Calculated properties

Within rev-vdW-DF2//r2SCAN+rVV10, H₂S(ads) on a-SiO₂, OH site density 4.1 /nm² (intact molecule, surface coverage 0.69 nm^-2) (remark: the same calculation in r2SCAN+rVV10 missed its lab check; one small patch, and a learned potential made the glass; the surface is metastable, as it has a lower form) is found to have an adsorbate binding energy Eb (more negative = stronger binding) of -0.50 eV.
A pair made of Si replacing Hf and a N interstitial (Si_Hf–Nᵢ) in m-hafnium oxide (charge 0, spin 1/2, about C1 symmetry, nucleus: O with 1 Si at 1.68 Å and 2 Hf at 2.14 to 2.20 Å, 2.68 Å from the atom with the most spin) was studied in hybrid DFT (HSE06) (remark: this charge is never the stable one), where its ¹⁷O A-tensor eigenvalue of smallest magnitude equals -1.89 MHz, its ¹⁷O A-tensor eigenvalue of intermediate magnitude equals -1.96 MHz, its largest-magnitude principal value of the ¹⁷O hyperfine tensor equals -8.91 MHz and its core contribution to the ¹⁷O Fermi contact term equals 1.59 MHz.